compound	space group	case	theory	remark	result
α-alumina	R3̄c, rhombohedral	Ga on the Al site next to Mg on the Al site, charge 0, spin 1/2, about C1 symmetry, nucleus: Al with 6 O at 1.83 to 2.01 Å, 1.84 Å from the atom with the most spin	r2SCAN on HSE06 geometries	the isotropic part lacks core polarization	isotropic ²⁷Al hyperfine coupling a -21.7 MHz; axial ²⁷Al hyperfine coupling b (A∥ = a + 2b) 0.71 MHz
nitrogen dangling bond with two Ga neighbours and one Al neighbour plus an added F atom, near the interface of Si₃N₄ grown on the polar faces of Al₀.₂₅Ga₀.₇₅N	-	Si₃N₄/Al₀.₂₅Ga₀.₇₅N interface 2, nitrogen-polar (0001̄) orientation of the Al₀.₂₅Ga₀.₇₅N, 1.0 Å into the Al₀.₂₅Ga₀.₇₅N	HISS	one site in one model; a nearby site is lower; a lower state of another sort isn't counted; the site was built around H, so may be tight; a lower structure may be missing; the passivant doesn't stay bonded at the defect; the defect moves or rebonds away from this site; its depth differs with its charge; not checked against measurements	binding energy (positive if bound) relative to a free F atom (charge 0 before and after) 3.56 eV
2H-aluminum nitride	-	Ga on the Al site next to Hf on the Al site, charge state +1	DFT-r2SCAN	such values missed their lab check	initial-state N 1s binding-energy shift from the perfect crystal (one atom 1.2 Å from the defect's centre) 1.06 eV; initial-state N 1s binding-energy shift from the perfect crystal (one atom 2.1 Å from the defect's centre) 0.76 eV; initial-state N 1s binding-energy shift from the perfect crystal (mean over 2 atoms 2.5 Å from the defect's centre) 0.68 eV; initial-state N 1s binding-energy shift from the perfect crystal (mean over 2 atoms 3.1 Å from the defect's centre) 0.75 eV; initial-state N 1s binding-energy shift from the perfect crystal (one atom 3.4 Å from the defect's centre) 0.61 eV; initial-state N 1s binding-energy shift from the perfect crystal (one atom 4.3 Å from the defect's centre) 0.88 eV
the reaction Ir(MeCp)(cod)* + O* → Ir(cyclo[C(CH2)CHCHCHCH])(cod)* + OH* on Ir(211) precovered with 7.7 O per nm²	-	1.82 nm² cell, cod: 1,5-cyclooctadiene	harmonic transition-state theory on rev-vdW-DF2	this method missed its lab check on clean surfaces' barriers; an adsorbed state may be short-lived; may be too fast, as any rise to the separated fragments isn't counted	log10 of the forward rate constant in s⁻¹ (200 °C, per site at unit coverages) 1.5; log10 of the forward rate constant in s⁻¹ (300 °C, per site at unit coverages) 3.5; log10 of the forward rate constant in s⁻¹ (400 °C, per site at unit coverages) 4.9